With PET-OMat-S (machine-learned potential), we obtain for BAl5N5P (space group P3m1) (+2.4% uniaxial strain along [0001], other dimensions held) an energy relative to the unstrained structure of 7.038 meV/atom and a uniaxial stress (tension positive) of 8.476 GPa.